DFT results

CaCu$_{2}$O$_{3}$ (space group No. 59), germanium at the copper position (Ge$_\text{Cu}$), 1 in 16 / DFT-PBEsol / density of states within about 0.4 eV of the Fermi level 0.297 states/eV per atom